{"formula": "(0001)-oriented wurtzite Ga₀.₆₇Sc₀.₃₃N between short-circuited iridium-terminated IrAl(001) electrodes", "case": "8 cation planes thick, ordered alloy with zigzag chains of the rarer cation, CsCl-type IrAl strained to fit the film, abrupt single-domain model, at the interface that the polarization points away from", "xc": "r2SCAN+rVV10", "remark": "not checked against measurements", "areal density of contacts from the film's N to the electrode's Ir [per nm²]": 11.7, "shortest length of contacts from the film's N to the electrode's Ir [Å]": 2.02, "mean length of contacts from the film's N to the electrode's Ir [Å]": 2.12, "areal density of contacts from the film's Ga to the electrode's Ir [per nm²]": 8.2, "shortest length of contacts from the film's Ga to the electrode's Ir [Å]": 2.74, "mean length of contacts from the film's Ga to the electrode's Ir [Å]": 2.96}